{"compound": "(010) Ag2SiTe3 surface", "space_group": "Cc", "system": "d_slab = 13.3 Å", "method": "r2SCAN", "theoretical band gap [eV]": 0.94}
{"compound": "Ti2Rh3Cu", "system": "slab cut parallel to the (10-10) plane, ~7 Å thick ({211} of the parent cubic lattice)", "method": "HSEsol", "theoretical band gap [eV]": 0.00}
{"compound": "(11-20) Hf2Ti2C3N surface", "space_group": "R-3m", "system": "d_slab = 4.7 Å", "method": "HSE06", "theoretical band gap [eV]": 0.00}
{"compound": "ZnCuSn2O6", "space_group": "R3", "method": "HSEsol", "theoretical band gap [eV]": 0.00}
{"compound": "Ba2Pt", "system": "slab cut parallel to the (11-20) plane, about 9 Å thick, with copper in place of the outermost platinum", "method": "vdW-DF3-opt2", "theoretical band gap [eV]": 0.00}
{"compound": "CsUHfTe5", "space_group": "Pmma", "method": "HSE06", "theoretical band gap [eV]": 0.00}
{"compound": "YRhZn", "space_group": "P-62m", "system": "(10-10) surface, 18.3 Å film", "method": "r2SCAN+rVV10", "theoretical band gap [eV]": 0.00}
{"compound": "(100) LiCl2 surface", "space_group": "P-1", "system": "d_slab = 14.0 Å", "method": "BLYP+D3", "theoretical band gap [eV]": 2.64}
{"compound": "β-PbO", "space_group": "Pbcm", "method": "HSE06", "theoretical band gap [eV]": 2.95, "measured": "band gap = 2.67 eV (orthorhombic, 300 K, indirect)"}
{"compound": "(001) NaSO4 surface", "space_group": "P-1", "system": "d_slab = 5.8 Å", "method": "HISS", "theoretical band gap [eV]": 7.92}
{"compound": "Ni2SeTe2", "space_group": "P-1", "method": "PBEsol", "theoretical band gap [eV]": 0.00}
{"compound": "(110) Fe5Pt4Pd surface", "space_group": "P4/mmm", "system": "d_slab = 7.6 Å", "method": "r2SCAN", "theoretical band gap [eV]": 0.00}
{"compound": "(100) Pd5Sn surface", "space_group": "C2/m", "system": "d_slab = 12.4 Å", "method": "HSEsol", "theoretical band gap [eV]": 0.00}
{"compound": "(10-10) Ba3Se2Po surface", "space_group": "P-3m1", "system": "d_slab = 4.1 Å", "method": "HSE06", "theoretical band gap [eV]": 1.83}
{"compound": "FrRb2TaTe4", "space_group": "I-42m", "system": "(100) surface, 8.7 Å film", "method": "HSE06", "theoretical band gap [eV]": 2.11}
{"compound": "Co4ZnSi3", "space_group": "R3", "method": "PBEsol+DMFT", "theoretical band gap [eV]": 0.00}